Computed values

HSE06+D3 predicts that YLuCl2Br4 (space group C2) has a smallest first-neighbour distance of yttrium of 2.641 Å and a maximum first-shell Y–neighbour separation r$_{max}$ of 2.796 Å.